Within hybrid DFT (HSE06), phosphorus incorporated on the selenium sublattice (PSe) (site 3 of 3) in rhombohedral ordered CdSe0.75Te0.25 in R3m, no. 160 (1 in 12) (remark: doubtful: it includes the strain energy of another functional's geometry) is found to have an energy of substitution of 2.53 eV.

Within MACE-MPA-0+D3(BJ) (machine-learned potential), orthorhombic K2SiAsP in Ima2, no. 46 is found to have a polycrystalline shear modulus in the Voigt-Reuss-Hill approximation of 10.64 GPa, a Young's modulus E in the Hill approximation of 28.74 GPa, a highest zone-center phonon frequency of the computed cell of 419.4 cm-1, a mixing energy relative to K2SiP2 and K2SiAs2 in the Ibam structure of 6.301 meV per atom, a polycrystalline Poisson's ratio ν (Hill average) of 0.351 and a polycrystalline longitudinal sound velocity of 4.240 km/s.

Within DFT (r2SCAN), the (100) surface plane of orthorhombic Ca2MgS3 in Immm, no. 71 (11.6 Å film) is found to have an E_vac − E_CBM of 2.44 eV.

Molybdenum incorporated on the aluminum sublattice (MoAl) in CsCl-type RuAl (1 in 16) was studied in DFT (r2SCAN), where its energy of substitution equals 0.56 eV.